Simulation summary

r²SCAN for the defects, against the other code's G0W0 band edges run on In2O2(TeO3) (P21/c) finished: p-type limit of EF − EV(G0W0) = 2.49 eV, E_CBM(G0W0) − EF at the n-type doping limit = 0.40 eV
r²SCAN for the defects, against the other code's G0W0 band edges run on CaBiO₃ (R3, #146) finished: p-type limit of EF − EV(G0W0) = 1.31 eV, E_CBM(G0W0) − EF at the n-type doping limit = 1.68 eV
r²SCAN for the defects, against the other code's G0W0 band edges run on Sr4Hf3TiO12 (P-1) finished: p-type limit of EF − EV(G0W0) = 1.57 eV
r²SCAN for the defects, against the other code's G0W0 band edges run on Ruddlesden–Popper Ba₃Sn₂O₇ finished: p-type limit of EF − EV(G0W0) = 1.32 eV, E_CBM(G0W0) − EF at the n-type doping limit = -0.58 eV
r²SCAN for the defects, against the other code's G0W0 band edges run on n = 2 Ruddlesden–Popper Sr₃Ti₂O₇ finished: p-type limit of EF − EV(G0W0) = 1.50 eV, E_CBM(G0W0) − EF at the n-type doping limit = -1.14 eV
r²SCAN for the defects, against the other code's G0W0 band edges run on orthorhombic SrPbO3 (Pnma) finished: p-type limit of EF − EV(G0W0) = 1.22 eV, E_CBM(G0W0) − EF at the n-type doping limit = -1.19 eV
r²SCAN for the defects, against the other code's G0W0 band edges run on Zr₃SiO₈ (I-42m, #121) finished: p-type limit of EF − EV(G0W0) = 1.77 eV, E_CBM(G0W0) − EF at the n-type doping limit = 0.44 eV
r²SCAN for the defects, against the other code's G0W0 band edges run on CaCu2O4 (I41/a) finished: p-type limit of EF − EV(G0W0) = 0.06 eV